1. MgLa₂Zn₃Al₄ (P4̄m2): LDA volume 20 Å³ per atom
2. V₆RuCo (Pm3̄): BEEF-vdW volume 13 Å³ per atom
3. Sr₂InBiO₂Te₃ (Cm): PBEsol volume 27 Å³ per atom
4. Al₂SnS₄ (Cmcm): MACE-MPA-0 (machine-learned potential) volume 19 Å³ per atom
5. Zn₂Hg₂Se₃S (Pm): LDA volume 24 Å³ per atom
6. K₂SBr₃Cl₃ (Fmm2): r2SCAN volume 28 Å³ per atom
7. Ru₇Si₂O₁₂ (C2/c): r2SCAN volume 11 Å³ per atom
8. Na₂LiCu₃C₆ (R32): PBEsol volume 18 Å³ per atom
9. C₈H₁₈As₂O₄ (C2/m): rVV10 volume 10 Å³ per atom
10. Y₂Pt₄MgGa (P3̄m1): PET-OMat-S (machine-learned potential) volume 19 Å³ per atom
11. Ge₅CdSe₄Te₂ (Pmm2): PBEsol volume 23 Å³ per atom
12. Ba2SrY3Ag3Sn3 (Imm2): SevenNet-0 (machine-learned potential) volume 30 Å³ per atom